DFT results

the aqueous cleavage of the Si-N bond of Si(NH2)2F-NHSiH3 (a cluster model of silicon nitride) by water, 1 further explicit water, in pure water, an alternative to the lowest path found, associative path | LC-ωPBE-D3(BJ)/SMD//B3LYP-D4 (remark: this method missed its lab check; ωB97M-V's Si-N barriers are far below those from measured etch rates) | ΔG‡ at 25 °C (maximum rise in G from the reactants or any prior minimum) 72.2 kJ mol⁻¹
the aqueous cleavage of the Ge-H bond of GeH2(SiH3)-H (a cluster model of SiGe) by OH⁻, 3 further explicit waters, etchant at 1 mol/L, direct path with no adduct | DLPNO-CCSD(T)/CBS//B3LYP-D4 plus ωB97M-V/SMD solvation (remark: this method missed its lab check; ωB97M-V's barriers for Ge and SiGe are far above those from measured etch rates) | ΔG‡ at 25 °C (maximum rise in G from the reactants or any prior minimum) 132.9 kJ mol⁻¹ | decadic logarithm of the Eyring–Polanyi rate per bond in s⁻¹ at 25 °C with etchant at 1 mol dm⁻³ -10.5
the aqueous cleavage of the Sn-O bond of Sn(OH)3-OGa(OH)2(H2O) (a cluster model of an oxide of In, Ga, Zn or Sn, such as IGZO or ITO) by acid hydrolysis with H3O⁺, 3 further explicit waters, etchant at 1 mol/L, hydrolysis | LC-ωPBE-D3(BJ)/SMD//B3LYP-D4 (remark: this method missed its lab check; the metal has fewer neighbors than in many solids, so may react far more easily than its film; the metal may hold too few waters; ωB97M-V's barriers on metals are below measured ones; forms with a further bridge, which can be much lower, were left out) | ΔG‡ at 25 °C (maximum rise in G from the reactants or any prior minimum) 40.8 kJ mol⁻¹ | decadic logarithm of the Eyring–Polanyi rate per bond in s⁻¹ at 25 °C with etchant at 1 mol dm⁻³ 5.6
the aqueous cleavage of the Si-N bond of SiH3-NHSiH3 (a cluster model of hydrogen-rich nitride or polysilazane) by HF2⁻, 3 further explicit waters, etchant at 1 mol/L, an alternative to the lowest path found, associative path | r²SCAN-D4/SMD//B3LYP-D4 (remark: this method missed its lab check; rough, as a constrained structure stands in for a saddle; ωB97M-V's Si-N barriers are far below those from measured etch rates) | ΔG‡ at 25 °C (maximum rise in G from the reactants or any prior minimum) 45.1 kJ mol⁻¹
reaction of H3O⁺(aq) with the SiO2 model cluster Si(OH)2F-OSiH3 that hydrolyzes the Si–O bond, associative pathway, 2 additional explicit waters, etchant concentration 1 mol/L | DLPNO-CCSD(T)/CBS//B3LYP-D4 plus ωB97M-V/SMD solvation (remark: this method missed its lab check; probably too high, as the hydronium must stay beside the bond) | ΔG‡ at 25 °C (maximum rise in G from the reactants or any prior minimum) 83.1 kJ mol⁻¹ | decadic logarithm of the Eyring–Polanyi rate per bond in s⁻¹ at 25 °C with etchant at 1 mol dm⁻³ -1.8
aqueous cleavage of the Si-C bond of Si(OH)3-CH2OH (a cluster model of a low-k film, as made or after a plasma) by acid hydrolysis with H3O⁺, 3 additional explicit water molecules, 1 M etchant, dissociative pathway | ωB97M-V/C-PCM//B3LYP-D4 (remark: this method missed its lab check; probably too high, as the hydronium must stay beside the bond) | ΔG‡ at 25 °C (maximum rise in G from the reactants or any prior minimum) 183.4 kJ mol⁻¹ | decadic logarithm of the Eyring–Polanyi rate per bond in s⁻¹ at 25 °C with etchant at 1 mol dm⁻³ -19.3
HF2⁻ attack on cluster-modeled low-k organosilicate (Si(CH3)3-OSiH3) in water with Si-O bond rupture, 3 additional explicit H₂O, etchant at 1 mol L⁻¹, alternative pathway (direct, no adduct) rather than the lowest found | PBE0-D3(BJ)/SMD//B3LYP-D4 (remark: this method missed its lab check) | ΔG‡ at 25 °C (maximum rise in G from the reactants or any prior minimum) 98.5 kJ mol⁻¹
bond-cleaving attack of water, assisted by H3PO4, on the Si–O bond of the SiON cluster model Si(NH2)2(OH)-OSiH3 in the aqueous phase, associative pathway, 3 additional explicit waters, etchant concentration 1 mol/L | LC-ωPBE-D3(BJ)/SMD//B3LYP-D4 (remark: this method missed its lab check; probably overstates the barrier, as another protonated group would leave first) | ΔG‡ at 25 °C (maximum rise in G from the reactants or any prior minimum) 58.4 kJ mol⁻¹ | decadic logarithm of the Eyring–Polanyi rate per bond in s⁻¹ at 25 °C with etchant at 1 mol dm⁻³ 2.6
the aqueous cleavage of the Si-N bond of Si(NHSiH3)3-NH2 (a cluster model of silicon nitride) by H2O2 (keeping its O-O bond), 3 further explicit waters, etchant at 1 mol/L, associative path | ωB97M-V/C-PCM//B3LYP-D4 (remark: this method missed its lab check; ωB97M-V's Si-N barriers are far below those from measured etch rates) | ΔG‡ at 25 °C (maximum rise in G from the reactants or any prior minimum) 60.1 kJ mol⁻¹ | decadic logarithm of the Eyring–Polanyi rate per bond in s⁻¹ at 25 °C with etchant at 1 mol dm⁻³ 2.3
aqueous cleavage of the Si-F bond of Si(SiH3)3-F (a cluster model of silicon after a halogen's etch) by water (helped by NH4⁺), 3 additional explicit water molecules, 1 M etchant, direct pathway without adduct formation | ωB97M-V/SMD//B3LYP-D4 (remark: this method missed its lab check) | ΔG‡ at 25 °C (maximum rise in G from the reactants or any prior minimum) 80.1 kJ mol⁻¹ | decadic logarithm of the Eyring–Polanyi rate per bond in s⁻¹ at 25 °C with etchant at 1 mol dm⁻³ -1.2 | Eyring log(k2/M⁻¹ s⁻¹) per bond at 25 °C and infinite dilution -1.2
aqueous H2O2 etch step on an oxidized Ge nitride surface (cluster Ge(OH)3-NHGe(OH)3, Ge-N bond broken, O-O bond kept), associative pathway, 3 additional explicit waters, etchant concentration 1 mol/L | PBE0-D3(BJ)/SMD//B3LYP-D4 (remark: this method missed its lab check) | ΔG‡ at 25 °C (maximum rise in G from the reactants or any prior minimum) 50.6 kJ mol⁻¹ | decadic logarithm of the Eyring–Polanyi rate per bond in s⁻¹ at 25 °C with etchant at 1 mol dm⁻³ 3.9
reaction SiF3-OSi(OH)3 + HF + H3PO4 (aq, Si-O cleavage, SiO2 cluster model), 1 M pre-complexed etchant, +3 explicit H2O, associative route | PBE0-D3(BJ)/SMD//B3LYP-D4 (remark: this method missed its lab check) | ΔG‡ at 25 °C (maximum rise in G from the reactants or any prior minimum) 38.9 kJ mol⁻¹ | log10 of the pseudo-first-order Eyring rate constant per bond in s⁻¹ at 25 °C and 1 mol/L preassociated etchant 6.0